DFT results

the gas-phase ligand exchange Ir(hfac)(CO)2 + AlCl3 → IrCl(CO)2 + Al(hfac)Cl2, hfac: hexafluoroacetylacetonate by ωB97X-D3(BJ) → r(Ir–Cl) for the bond formed in the first product 2.23 Å, Mayer bond order of the new Ir-Cl bond in the first product 0.98, Hirshfeld atomic charge of iridium in product 1 0.11 e, Al-O bond length in the second product (bond formed by the reaction) 1.83 Å, MBO of the newly formed Al–O bond in product 2 1.45, Al Hirshfeld charge (product 2) 0.49 e